[r2SCAN+rVV10] C11H11NO5Zn (P-1, #2): mean Bader charge (N) = -1.31 e, mean Bader charge (H) = 0.08 e, mean Bader charge (Zn) = 1.39 e, mean Bader charge (C) = 0.49 e, mean Bader charge (O) = -1.26 e
[r2SCAN+rVV10] ordered BaMg0.5Zn0.5Sb2 (I-4m2, #119): volume = 31 Å³/atom
[r2SCAN+rVV10] Sr8P5Cl (I-4, #82): mean Bader basin volume (Sr) = 20.2 Å³, mean Bader basin volume (P) = 39.9 Å³, mean Bader basin volume (Cl) = 32.6 Å³
[DFT-r2SCAN] Ti2Ni3Rh3 (Pmmm, #47): colour CIELAB (L*) = 85, colour CIELAB (a*) = -1, colour CIELAB (b*) = -1, colour CIELAB (C*) = 1